First-principles data

[r²SCAN+rVV10] rhombohedral Cs8AuTl5In6 (space group R-3c, rhombohedral): density = 5.71 g/cm³, cohesive energy = 2.14 eV/atom
[r²SCAN+rVV10] SbAsSe4 (space group P21): formation energy = -0.17 eV/atom
[r²SCAN+rVV10] monoclinic MoNi2ZnP3 (space group P2_1/m, monoclinic): average volume per atom = 13.7 A^3/atom
[r²SCAN+rVV10] Au6AlP3 (space group P-3): average volume per atom = 18.8 A^3/atom
[HSE] rhombohedral LiYZr2N4 (space group R-3m, rhombohedral): calculated band-gap energy = 2.34 eV
[r²SCAN] ScCoPdIn (space group P4/nmm): calculated band-gap energy = 0.00 eV
[r²SCAN] tetragonal Cr2Mn2Ir3Pt (space group P-4m2, tetragonal): shear modulus = 136 GPa, Young's modulus E = 333 GPa
[r²SCAN] Cu3HfO5 (space group C2/m): formation energy = -1.57 eV/atom
[r²SCAN+DMFT at 600 K with a fixed double counting] orthorhombic La2TcC2 (space group Pnma, orthorhombic): magnetic-ion character at the poorer band edge in DMFT, set to 0 if gapless or if a wide band determines the gap = 0.00 %
[r²SCAN+U] orthorhombic Mg2VO3 (space group Pmma, orthorhombic): largest atomic magnetic moment = 2.16 μ_B, μ_0M_s = 0.00 T, E(lowest non-FM order) − E(FM) = -307 meV per magnetic atom
[r²SCAN] Li5NbO4 (space group Pmmn): average volume per atom = 10.6 A^3/atom
[r²SCAN+U] monoclinic CaFeRuO4 (space group P2_1/c, monoclinic): average volume per atom = 10.8 A^3/atom
[r²SCAN] orthorhombic CaNbV2N5 (space group Cmcm, orthorhombic), (131) slab: γ_surf = 1.19 J m⁻²
[r²SCANh] rhombohedral Y3ThH6 (space group R-3m, rhombohedral): density = 5.95 g/cm³, energy relative to competing phases = 31 meV/atom
[HSE] tetragonal CsMoO3F (space group P4bm, tetragonal): calculated band-gap energy = 2.87 eV
[HSE] Cu4PdO5 (space group P42/m): calculated band-gap energy = 2.65 eV
[r²SCAN] hexagonal NaMgCd6 (space group P-6m2, hexagonal): formation energy = -0.08 eV/atom
[r²SCAN] orthorhombic ThCo3 (space group Cmcm, orthorhombic), (010) slab: γ_surf = 1.14 J m⁻²
[r²SCAN] LiCd2InTe4 (space group I-42m), (001) surface: γ_surf = 0.36 J m⁻²
[r²SCAN] MgBeSi2 (space group P42/nmc), (201) surface: γ_surf = 0.97 J m⁻²
[PET-OMat, harmonic, on a structure that the potential relaxed and DFT didn't] monoclinic Eu3Hf3Sb4 (space group C2/m, monoclinic): wavenumber of the lowest-lying q = 0 optical phonon computed with an ML potential (negative for an unstable mode) = 14 cm-1, highest Γ-point phonon frequency without LO-TO splitting (machine-learning potential) = 198 cm-1, lowest vibrational wavenumber among modes that double the unit cell (machine-learned force field, negative when imaginary) = -5 cm-1, phonon ω_max (MLIP) = 200 cm-1
[r²SCAN] tetragonal Fe3SnSi (space group P4/nmm, tetragonal): average volume per atom = 14.6 A^3/atom
[r²SCAN+rVV10] triclinic Sc2S5 (space group P-1, triclinic): average volume per atom = 22.1 A^3/atom
[HSE06+D3] triclinic Cu3SnO5 (space group P1, triclinic): formation energy = -0.93 eV/atom
[r²SCAN] hexagonal TaCo3 (space group P6_3/mmc, hexagonal): largest atomic magnetic moment = 0.90 μ_B, μ_0M_s = 0.45 T, absolute value of the spin polarization at E_F = 93 %, E(lowest non-FM order) − E(FM) = 7 meV per magnetic atom
[r²SCAN] tetragonal magnesium selenide (space group P4/nmm, tetragonal): formation energy = -1.32 eV/atom; vs observed: MgSe (rocksalt, Fm-3m): formation enthalpy = -272.3 kJ/mol (298 K)
[r²SCAN+U] trigonal Na2FeAlMo2O10 (space group P3m1, trigonal): incompressibility = 76 GPa
[r²SCAN] tetragonal VMn4B3 (space group I4/mcm, tetragonal), (110) slab: γ_surf = 2.81 J m⁻²
[r²SCAN+rVV10] monoclinic AgAsSe3 (space group C2/m, monoclinic): density = 5.78 g/cm³, energy relative to competing phases = 102 meV/atom, cohesive energy = 2.88 eV/atom
[HSE] triclinic ZnGe2(NH3)2(CH3)2SeS3 (space group P1, triclinic): formation energy = -0.37 eV/atom
[r²SCAN] tetragonal cobalt monoboride (space group I4_1/amd, tetragonal): incompressibility = 309 GPa
[r²SCAN+rVV10] Pt9SiP20 (space group P21/c): total magnetic moment per atom = 0.00 μB per atom